{"compound": "amorphous HfO2 MIM capacitor with W(110) electrodes", "system": "model's 4 W atoms bonded to eight W and one O in the electrode in a stack", "method": "PBEsol on r2SCAN geometries", "remark": "atoms' shifts narrowly missed their lab check; one small model of the interface; the stack has a lower, rebuilt form", "mean initial-state W 4f binding-energy shift (relative to the mean line inside the electrode) [eV]": 0.18, "lowest initial-state W 4f binding-energy shift (relative to the mean line inside the electrode) [eV]": 0.04, "highest initial-state W 4f binding-energy shift (relative to the mean line inside the electrode) [eV]": 0.36}